Computed values

When a top Ti atom (originally bonded to 5 O) carrying 1 CH3COO (the surface has 1 H on its O atoms) on (110) face of rutile TiO₂ without adsorbates (simulation cell with a 1.15 nm² cross-section parallel to the surface) is calculated with r2SCAN+rVV10 (remark: sensitive to the slab's thickness), the Bader charge on Ti is 2.38 e, the Σq_Bader over the ligands is -0.61 e, the outward relaxation of the Ti atom is 0.17 Å, the shortest Ti-surface bond distance, d_min is 1.93 Å and the residual coordination number of the Ti atom to the surface is 5.